Simulation summary

tetragonal Rh2MnSb
functional: r2SCAN with spin-orbit coupling in second variation
K (r2SCAN): -0.41 MJ/m³
magnetocrystalline anisotropy energy per magnetic atom (r2SCAN): -0.155 meV
orbital magnetic moment of the most magnetic atom (r2SCAN): 0.014 μ_B

MnGeTe3 (R-3, #148)
functional: r2SCAN with spin-orbit coupling in second variation
K (r2SCAN): -5.06 MJ/m³
magnetocrystalline anisotropy energy per magnetic atom (r2SCAN): -4.484 meV
orbital magnetic moment of the most magnetic atom (r2SCAN): 0.048 μ_B

MnTcCl6 (manganese technetium chloride) (P312, #149)
functional: r2SCAN with spin-orbit coupling in second variation
K (r2SCAN): 0.06 MJ/m³
magnetocrystalline anisotropy energy per magnetic atom (r2SCAN): 0.037 meV
orbital magnetic moment of the most magnetic atom (r2SCAN): 0.001 μ_B

TlMnCl3 (P4/mbm)
functional: r2SCAN with spin-orbit coupling in second variation
K (r2SCAN): 0.01 MJ/m³
magnetocrystalline anisotropy energy per magnetic atom (r2SCAN): 0.007 meV
orbital magnetic moment of the most magnetic atom (r2SCAN): 0.002 μ_B

KMnWF6 (Pmmm)
functional: r2SCAN with spin-orbit coupling in second variation
K (r2SCAN): 8.44 MJ/m³
magnetocrystalline anisotropy energy per magnetic atom (r2SCAN): 3.844 meV
orbital magnetic moment of the most magnetic atom (r2SCAN): -0.001 μ_B

NaMnWCl6 (sodium manganese tungsten chloride) (P312, #149)
functional: r2SCAN with spin-orbit coupling in second variation
K (r2SCAN): 0.71 MJ/m³
magnetocrystalline anisotropy energy per magnetic atom (r2SCAN): 0.488 meV
orbital magnetic moment of the most magnetic atom (r2SCAN): 0.001 μ_B

CrThOsO6 (chromium thorium osmium oxide) (P312, #149)
functional: r2SCAN with spin-orbit coupling in second variation
K (r2SCAN): 5.45 MJ/m³
magnetocrystalline anisotropy energy per magnetic atom (r2SCAN): 1.953 meV
orbital magnetic moment of the most magnetic atom (r2SCAN): -0.032 μ_B

MnTcBr6 (manganese technetium bromide) (P312, #149)
functional: r2SCAN with spin-orbit coupling in second variation
K (r2SCAN): 0.20 MJ/m³
magnetocrystalline anisotropy energy per magnetic atom (r2SCAN): 0.150 meV
orbital magnetic moment of the most magnetic atom (r2SCAN): 0.009 μ_B